Crystal; Space group; Case; Theory; Remark; Result
amorphous-phase In2O3; -; "O atom (bonded to 4 In; 2.83 Å from the defect) at interstitial H (charge +1; as a hydroxyl; nearest metals In at 2.6 Å, In at 2.6 Å, In at 2.7 Å, In at 3.1 Å and In at 3.3 Å)"; HSE06 on r2SCAN geometries; "such values missed their lab check; a learned potential made the glass"; ¹⁷O quadrupolar coupling constant C_Q -3.02 MHz
gas-phase dissociation Al(SiMe3)Cl2 → Al(SiMe3)Cl + Cl; -; -; PBE0-D3(BJ)//ωB97X-D3(BJ); not checked against measurements; energy required to break the bond at T = 0 K 4.89 eV
amorphous InGaZnO_x (In/Ga/Zn molar ratio 1/4/1); -; "O atom (bonded to 4 Ga; 2.53 Å from the defect) at interstitial H (charge -1; as H on metal; nearest metals Ga at 1.6 Å, Ga at 1.7 Å, Ga at 2.9 Å, Ga at 3.1 Å and Ga at 3.2 Å)"; HSE06 on r2SCAN geometries; "such values missed their lab check; a learned potential made the glass; usually not the lowest form at this charge"; ¹⁷O quadrupolar coupling constant C_Q 3.87 MHz
amorphous In-Ga-Zn oxide (In:Ga:Zn = 1:1:2); -; "O atom (bonded to 2 In, 1 Ga and 1 Zn; 2.86 Å from the defect) at an O vacancy (charge 0; the missing O was bonded to 1 Ga and 2 Zn; nearest metals Ga at 1.5 Å, Zn at 1.6 Å, Zn at 1.7 Å, Zn at 3.2 Å and Ga at 3.3 Å)"; LAK on r2SCAN geometries; "such values missed their lab check; a learned potential made the glass"; ¹⁷O quadrupolar coupling constant C_Q 3.49 MHz
RuH/RuSi(110) (CsCl-type, Ru/Si-terminated); -; -; r2SCAN+rVV10//rev-vdW-DF2; the same calculation in rev-vdW-DF2 missed its lab check; formation energy relative to Ru(s) and H2(g) 1.30 eV
OH⁻-induced Si–O scission of Si(OSiH3)2(NH2)-OSiH3 (SiON cluster model) in water; -; extra explicit waters: 3, etchant: 1 M, mechanism: associative; LC-ωPBE-D3(BJ)/SMD//B3LYP-D4; "this method missed its lab check; the change with temperature is unreliable"; decadic logarithm of the Eyring–Polanyi rate per bond in s⁻¹ at 80 °C with etchant at 1 mol dm⁻³ 3.1
bare W(110); -; "reaction Hf(NEtMe)4 → C12H31HfN4* + H* (by C-H scission; Hf(NEtMe)4 = tetrakis(ethylmethylamido)hafnium) at a full inhibitor layer of (dimethylamino)trimethylsilane (bound by SiMe3(NMe2) → SiC5H14N* + ½ H2; 2.0 per nm²), 1.48 nm² cell"; optB88-vdW//r2SCAN+rVV10; "not checked against measurements; the inhibitors move aside, over an unknown barrier"; "E_TS relative to the separated reactants 0.39 eV; E_TS(inhibited) − E_TS(uninhibited), each at its best site 3.11 eV; reaction energy from the separated reactants to the adsorbed products -0.64 eV"
O vacancy in amorphous Ga–Zn–O with a cation ratio Ga:Zn of 5:1; -; sample #3 (174 atoms), Fermi level at the CBM, relative to ½O2; DD-PBE0; "a learned potential made the glass; not checked against measurements; corrected for the glass's own relaxation"; combined formation (lowest) and long-range migration energy, E_f + E_b, in the +2 charge state 5.89 eV
gas-phase ion-pair formation e⁻ + OiPr → Me2CO⁺ + H⁻ + e⁻; -; parent molecule: isopropoxyl radical; CCSD(T)//ωB97X-D3(BJ); not checked against measurements; thermochemical onset at 0 K 9.38 eV
aluminum; Fm-3m; Sb substitutional; RPBE; the same calculation in PBEsol missed its lab check; triply degenerate eigenvalue of the elastic dipole tensor (> 0 for dilatation of the crystal) 6.4 eV
amorphous InGaZnO_x (In/Ga/Zn molar ratio 1/2/1); -; "O atom (bonded to 2 In and 2 Ga; 3.92 Å from the defect) at an O vacancy (charge 0; the missing O was bonded to 1 In and 2 Ga; nearest metals In at 1.6 Å, Ga at 1.7 Å, Ga at 2.1 Å, Ga at 3.5 Å and Ga at 3.7 Å)"; HSE06 on r2SCAN geometries; "such values missed their lab check; a learned potential made the glass"; ¹⁷O quadrupolar coupling constant C_Q -1.79 MHz
amorphous InGaZnO_x (In/Ga/Zn molar ratio 4/1/1); -; O atom (bonded to 2 In and 1 Ga at 1.87 to 2.12 Å), defect-free, melt-quenched sample 3; r2SCAN with semicore states; "such values missed their lab check; a learned potential made the glass"; ¹⁷O quadrupolar coupling constant C_Q 5.40 MHz
gas-phase dissociative ionization e⁻ + GaHMeCl → GaHCl + CH3⁺ + 2 e⁻; -; -; CCSD(T)//ωB97X-D3(BJ); not checked against measurements; thermochemical onset at 0 K 13.04 eV
decomposition of adsorbed Ta(NH)I4 to adsorbed Ta(NH)I3 and adsorbed I on the nitrogen-terminated (10-11) face of ε-TaN; -; -; rev-vdW-DF2; "this method missed its lab check; a reactant or product has no intact minimum"; E_TS − E_IS, with the adsorbed reactant as initial state 0.04 eV
wurtzite gallium nitride; -; complex of an As substitutional on N and a Ga vacancy defect, q = -2, S = 1/2, approximate Cs symmetry; DD-PBE0 on HSE06 geometries; -; "combined contribution of all arsenic atoms to the net spin magnetisation 0.34 electrons; combined contribution of all gallium atoms to the net spin magnetisation 0.16 electrons; combined contribution of all nitrogen atoms to the net spin magnetisation 0.50 electrons"
the reaction CNH* → CN* + H* on Mo(321); -; -; harmonic transition-state theory on r2SCAN+rVV10//rev-vdW-DF2; the same calculation in rev-vdW-DF2 missed its lab check on barriers; "log10(k_f/s⁻¹) at 200 °C 4.2; log10(k_f/s⁻¹) at 300 °C 5.8; log10(k_f/s⁻¹) at 400 °C 6.9; log10 of the reverse reaction rate per site in s⁻¹ at unit coverages and 300 °C -3.7"
substitutional N at the O site in amorphous InGaZnO4 quenched at 3 K/ps; -; O site with d(O–Zn) = 1.98 Å and d(O–In) = 2.15, 2.17, 2.19 Å in the defect-free cell, ε_F at CBM, μ = ½E(N2) and ½E(O2); DD-PBE0; "a learned potential made the glass; not checked against measurements, and a related check on crystals missed; one site in one model"; "energy required to form the defect in charge state +1 6.62 eV; energy required to form the defect in charge state -1 3.84 eV"
gas-phase reaction Pd(CO)4 → Pd(CO)3 + CO; -; -; a collision-limit estimate on PBE0-D3(BJ); "not checked against measurements; at the collision or kT/h limit"; log10 of an upper bound on the high-pressure rate constant in s⁻¹ at 300 °C 13.1
nickel; Fm-3m; Nb substitutional; RPBE; -; "m_loc (solute) -0.2 Bohr magnetons; total magnetization change on defect formation -4.5 Bohr magnetons"
amorphous InGaZnO_x (In/Ga/Zn molar ratio 1/1/4); -; "Zn atom (with a share of the trapped electrons; neighbours O at 1.98, 2.03 and 2.03 Å; nearest metal Zn at 2.52 Å; 1.76 Å from the defect) at an O vacancy (charge 0; the missing O was bonded to 4 Zn; nearest metals Zn at 1.5 Å, Zn at 1.8 Å, Zn at 1.9 Å, Zn at 3.2 Å and Zn at 3.3 Å)"; DFT-r2SCAN; "such values missed their lab check; a learned potential made the glass"; "zinc-67 quadrupolar coupling C_Q 12.0 MHz; asymmetry parameter of the nuclear quadrupole interaction 0.46"
reaction 2 Ni(Me-amd)2(g) + 1/2 Si2H6(g) → Ni2Si(s) + 4 CH3CHNCH3(g) + 4 HCN(g) + 7/2 H2(g); -; Me-amd: N,N'-dimethylacetamidinate; optB88-vdW//rev-vdW-DF2; this method missed its lab check, putting depositions too far uphill; "ΔE_elec of reaction 3.95 eV; ΔG at 200 °C with each gas at 1 bar -3.21 eV; ΔG at 300 °C with each gas at 1 bar -4.49 eV; ΔG at 400 °C with each gas at 1 bar -5.77 eV"
amorphous-phase Ga2O3; -; "Ga atom (with a share of the trapped electrons; neighbours O at 1.88, 1.91 and 1.95 Å; nearest metal Ga at 2.44 Å; 3.81 Å from the defect) at interstitial H (charge -1; as a hydroxyl; nearest metals Ga at 2.4 Å, Ga at 2.5 Å, Ga at 2.5 Å, Ga at 2.6 Å and Ga at 2.7 Å)"; DFT-r2SCAN; "a learned potential made the glass; metals trap two of the electrons, and in HSE06 such forms are almost never as stable as charge +1; includes a lasting rearrangement of the glass"; sphere-projected s population difference for the same atom (defective minus defect-free) 0.09
HfO2/SiO2 on a (001)-oriented silicon substrate; -; "O atom (bonded to 2 Si at 1.65 to 1.66 Å with an angle of 139°; 2.6 Å from the defect's centre; 2.9 Å into the amorphous SiO2 from the Si/SiO2 interface at the channel's upper face) at an O vacancy (charge 0; 2.2 Å into the amorphous SiO2 from the Si/SiO2 interface at the channel's upper face) in a stack"; HSE06 ΔSCF; "atoms' shifts narrowly missed their lab check; one small model of the interface"; O 1s core-level shift relative to the same atom in the defect-free structure -0.38 eV
D022 niobium trialuminide; -; Al3Ti-type structure; DFT-HSE06; not checked against measurements; "Sharvin conductance per unit area through the (001) plane 0.0721 ×10¹⁵ S/m²; Sharvin conductance per unit area through the (100) plane 0.0759 ×10¹⁵ S/m²; Sharvin conductance per unit area through the (110) plane 0.0752 ×10¹⁵ S/m²; Sharvin conductance per unit area through the (101) plane 0.0794 ×10¹⁵ S/m²; Sharvin conductance per unit area through the (111) plane 0.0779 ×10¹⁵ S/m²; orientation-averaged ballistic conductance per unit area 0.0789 ×10¹⁵ S/m²"